{"compound": "O-deficient orthorhombic Pca2_1 Hf0.5Zr0.5O2 with uncompensated vacancies on 1.56% of the O sites", "system": "biaxially strained (0%) (111) film, single Hf16Zr16O63 SQS, coherent polarization reversal by exchange of the polar and nonpolar spacer layers", "method": "r²SCAN", "remark": "not checked against measurements", "activation barrier for ferroelectric switching [meV per formula unit]": 59.9, "energy of the switched state relative to the initial state, with the dopant sites unchanged [meV per formula unit]": 8.2, "spontaneous polarization Ps (half the switched charge along c) [μC cm⁻²]": 52.1}